Computed values

Within r2SCAN, MnPd6Pt (space group Fm-3m) is found to have an interband ε2 (3 eV) of 11 and an interband ε2 (5 eV) of 5.8.

Within r2SCAN+rVV10, La4SnAs2Te (space group P2/m) is found to have a states at the Fermi level per eV per atom of its element (La 5d) of 0.24, a states at the Fermi level per eV per atom of its element (La 4f) of 0.036, a states at the Fermi level per eV per atom of its element (Sn 5s) of 0.001, a states at the Fermi level per eV per atom of its element (Sn 5p) of 0.51, a states at the Fermi level per eV per atom of its element (As 4s) of 0.001 and a states at the Fermi level per eV per atom of its element (As 4p) of 0.059.

Within r2SCAN, Au4Sn4Sr3 (space group Immm) is found to have a formation energy of -0.66 eV/atom.

Within r2SCAN, O12Pu3Rb4Sr (space group Im-3m) is found to have a volume of 16.4 Å³/atom.

MoO8Sc2Zr (space group Cmmm) was studied in r2SCAN shifted to the HSE06 gap, where its refractive index at long wavelengths equals 2.28, its electronic permittivity equals 5.18, its refractive index at 589 nm equals 2.38, its birefringence at long wavelengths equals 0.230, its birefringence at 589 nm equals 0.268 and its Abbe number equals 15.

Within HSE06, F9O3V4 (space group C2) is found to have a computed least direct gap of 2.03 eV.

FePdTe4 (space group P2/m) was studied in r2SCAN+rVV10 (remark: metallic, and in good metals electrons carry most of the heat), where its bulk over shear modulus equals 2.24, its longitudinal sound speed equals 3.21 km/s, its transverse sound speed equals 1.70 km/s, its mean sound speed equals 1.90 km/s, its Debye temperature equals 194 K and its minimum lattice thermal conductivity equals 0.43 W/(m K).

AsRuTa (space group P-6m2) was studied in r2SCAN, where its mean interband ε2 from 800 to 2500 nm equals 35.

Within r2SCAN, NbScTi (space group P4/nmm) is found to have a volume of 20.3 Å³/atom.

K2TlCuBr5 (space group Cmc21) was studied in r2SCAN+U+rVV10, where its energy above hull equals 38 meV/atom, its density equals 4.58 g/cm³ and its formation energy with spin-orbit coupling equals -1.192 eV/atom.

AgBa2Zn3 (space group Fmmm) was studied in r2SCAN, where its interband ε2 (0.5 eV) equals 56, its interband ε2 (0.75 eV) equals 47, its interband ε2 (1 eV) equals 38, its interband ε2 (1.25 eV) equals 26, its interband ε2 (1.5 eV) equals 14 and its interband ε2 (2 eV) equals 8.8.

Within r2SCAN+rVV10, C15H13BrO3S (space group P2_1) is found to have a quadrupole coupling size (Br) of 569 MHz and a highest NQR line (Br) of 286 MHz.

Within r2SCAN, OsSm3 (space group Pnma) is found to have a volume of 28.3 Å³/atom.

HHoO (space group F-43m) was studied in HSE06 (remark: 4f levels left out), where its computed band gap equals 4.99 eV.

Within r2SCAN, CaIr2Si (space group I4_1/amd) is found to have a log moment slope with log volume of 1.81 and a hydrostatic bulk modulus of 158 GPa.

Ir8Zn (space group I4/mmm) was studied in r2SCAN, where its bulk modulus equals 329 GPa.

Within r2SCAN, InSb2Ti5 (space group I4/mcm) is found to have a shear modulus of 65.5 GPa, a Young's modulus of 166 GPa, a Poisson ratio of 0.27, a density of 6.66 g/cm³, a hydrostatic bulk modulus of 120 GPa and a universal anisotropy index of 0.30.

Ag4SiTe5 (space group I4) was studied in r2SCAN+rVV10, where its unscreened plasma energy of free electrons equals 3.69 eV, its least unscreened plasma energy over polarisations equals 3.37 eV, its lowest plasmon equals 14.91 eV, its sunlight absorbed by an opaque piece equals 47 %, its daylight through a 10 nm film equals 46 % and its width of hyperbolic range equals 0.00 eV.

Within r2SCAN, Pd14PtTe (space group Amm2) is found to have a volume of 15.4 Å³/atom.

Within r2SCAN+U, FFeLiNaO4P (space group Pnma) is found to have an electron effective mass of 15.00 m_e.

Within r2SCAN, Li5O6Ru (space group C2/m) is found to have a site moments (Ru) of 0.58 μB.

Within r2SCAN+rVV10, C20H20F4N8O10 (space group P-1) is found to have a nearest neighbours (H–N) of 1.02 Å, a nearest neighbours (C–H) of 1.09 Å, a nearest neighbours (C–O) of 1.23 Å and a nearest neighbours (C–F) of 1.34 Å.

ordered W0.75Mo0.25 (space group P4/mmm) was studied in r2SCAN, where its reflectance (450 nm) equals 53 %, its reflectance (550 nm) equals 56 %, its reflectance (633 nm) equals 56 % and its reflectance (650 nm) equals 56 %.

AgBr6CsPt (space group P312) was studied in r2SCAN+rVV10, where its electron effective mass equals 4.90 m_e.